Calculated properties

Cu (copper) (Fm-3m, no. 225), cleavage fracture on a (111) plane decorated with Os_Cu substitutional defects, 4.52 Os atoms/nm² (1 per 4 primitive surface cells), charge-neutral supercell, cleaved between atomic layers 2.06 Å apart; r²SCAN (remark: not checked against measurements); change in rigid work of separation per Os atom relative to the pure crystal 0.51 eV; maximum traction under rigid separation 25.9 GPa; relative shift of the maximum traction from the pure-crystal value 16.4 %